DFT results

At the r²SCAN level, an O atom (bonded to 1 In and 3 Zn at 1.91 to 2.18 Å) in a-InZnO (In:Zn = 1:5) (quenched sample no. 4, free of defects) (remark: such values missed their lab check; a learned potential made the glass) shows a ¹⁷O quadrupole coupling constant (C_Q) of 2.06 MHz and an asymmetry parameter η of the electric field gradient tensor of 0.65.
According to r²SCAN, an O atom (neighbours Ga at 2.11 Å (which has 5 O), In at 2.16 Å (5 O), In at 2.18 Å (5 O), In at 2.20 Å (6 O); 3.09 Å from the defect) at an O vacancy (charge +2; the missing O was bonded to 1 Ga and 2 Zn; nearest metals Zn at 2.1 Å, Ga at 2.1 Å, Zn at 2.9 Å, In at 2.9 Å and Ga at 3.1 Å) in InGaZnO4 (amorphous, quench rate = 3 K/ps) (remark: such values missed their lab check; a learned potential made the glass; includes a lasting rearrangement of the glass) has a ¹⁷O quadrupole coupling constant (C_Q) of -1.49 MHz and an asymmetry parameter η of the electric field gradient tensor of 0.81.
According to LAK on r2SCAN geometries, an O atom (bonded to 3 In; 3.26 Å from the defect) at interstitial H (charge -1; as a hydroxyl; nearest metals Zn at 2.5 Å, In at 2.6 Å, In at 2.8 Å, In at 2.9 Å and In at 3.3 Å) in non-crystalline In–Ga–Zn oxide with [In]:[Ga]:[Zn] = 10:1:1 (remark: such values missed their lab check; a learned potential made the glass; it may ionize in a larger cell; metals trap two of the electrons, and in HSE06 such forms are almost never as stable as charge +1) has a ¹⁷O quadrupole coupling constant (C_Q) of 4.11 MHz.
At the r²SCAN level, an O atom (bonded to 3 Ga at 1.84 to 2.15 Å) in a-InGaO (In:Ga = 1:5) (quenched sample no. 4, free of defects) (remark: such values missed their lab check; a learned potential made the glass) shows a ¹⁷O quadrupole coupling constant (C_Q) of 5.55 MHz and an asymmetry parameter η of the electric field gradient tensor of 0.47.
At the HSE06 on r2SCAN geometries level, an O atom (bonded to 1 In and 3 Zn at 2.00 to 2.15 Å) in a-InZnO (In:Zn = 1:3) (quenched sample no. 7, free of defects) (remark: such values missed their lab check; a learned potential made the glass) shows a ¹⁷O quadrupole coupling constant (C_Q) of 3.58 MHz.
At the HSE06 on r2SCAN geometries level, an O atom (bonded to 1 In and 3 Zn at 1.91 to 2.26 Å) in a-InZnO (In:Zn = 1:2) (quenched sample no. 5, free of defects) (remark: such values missed their lab check; a learned potential made the glass) shows a ¹⁷O quadrupole coupling constant (C_Q) of -1.58 MHz.
At the LAK on r2SCAN geometries level, an O atom (bonded to 3 In and 1 Ga; 2.59 Å from the defect) at interstitial H (charge -1; as a hydroxyl; nearest metals In at 2.6 Å, Ga at 2.6 Å, In at 2.6 Å, In at 2.6 Å and Ga at 2.9 Å) in non-crystalline In–Ga–Zn oxide with [In]:[Ga]:[Zn] = 3:2:1 (remark: such values missed their lab check; a learned potential made the glass; it may ionize in a larger cell; metals trap two of the electrons, and in HSE06 such forms are almost never as stable as charge +1) shows a ¹⁷O quadrupole coupling constant (C_Q) of -2.82 MHz.
According to r²SCAN, an O atom (bonded to 1 In and 2 Ga; 3.31 Å from the defect) at interstitial H (charge -1; as H on metal; nearest metals Ga at 1.8 Å, In at 2.0 Å, In at 2.7 Å, Ga at 3.2 Å and In at 3.4 Å) in amorphous In-Ga oxide (In:Ga = 1:2) (remark: such values missed their lab check; a learned potential made the glass; usually not the lowest form at this charge) has a ¹⁷O quadrupole coupling constant (C_Q) of 5.26 MHz and an asymmetry parameter η of the electric field gradient tensor of 0.37.
According to HSE06 on r2SCAN geometries, an O atom (bonded to 2 Ga and 2 Zn; 2.70 Å from the defect) at an O vacancy holding one H (charge -1; as H on metal; the missing O was bonded to 2 Ga and 1 Zn; nearest metals Ga at 1.2 Å, Ga at 1.8 Å, Zn at 2.1 Å, Ga at 3.4 Å and Ga at 3.7 Å) in a-GaZnO (Ga:Zn = 1:1) (remark: such values missed their lab check; a learned potential made the glass; metals trap two of the electrons) has a ¹⁷O quadrupole coupling constant (C_Q) of 3.10 MHz.
At the HSE06 on r2SCAN geometries level, an O atom (bonded to 1 In and 2 Ga at 1.85 to 2.04 Å) in non-crystalline In–Ga–Zn oxide with [In]:[Ga]:[Zn] = 3:1:1 (quenched sample no. 6, free of defects) (remark: such values missed their lab check; a learned potential made the glass) shows a ¹⁷O quadrupole coupling constant (C_Q) of 5.17 MHz.
At the LAK on r2SCAN geometries level, an O atom (bonded to 1 In, 1 Ga and 1 Zn; 3.18 Å from the defect) at an O vacancy holding one H (charge -1; as H on metal; the missing O was bonded to 1 Ga and 3 Zn; nearest metals Zn at 1.5 Å, Ga at 1.7 Å, Zn at 2.0 Å, Zn at 2.3 Å and Ga at 3.4 Å) in non-crystalline In–Ga–Zn oxide with [In]:[Ga]:[Zn] = 1:3:6 (remark: such values missed their lab check; a learned potential made the glass; metals trap two of the electrons, and in HSE06 such forms are almost never as stable as charge +1) shows a ¹⁷O quadrupole coupling constant (C_Q) of 5.08 MHz.
According to HSE06 on r2SCAN geometries, an O atom (bonded to 2 Ga and 1 Zn; 2.94 Å from the defect) at interstitial H (charge -1; as a hydroxyl; nearest metals Ga at 2.3 Å, Zn at 2.5 Å, In at 2.6 Å, Ga at 3.1 Å and In at 3.1 Å) in non-crystalline In–Ga–Zn oxide with [In]:[Ga]:[Zn] = 2:3:1 (remark: such values missed their lab check; a learned potential made the glass; metals trap two of the electrons, and in HSE06 such forms are almost never as stable as charge +1; includes a lasting rearrangement of the glass) has a ¹⁷O quadrupole coupling constant (C_Q) of -5.58 MHz.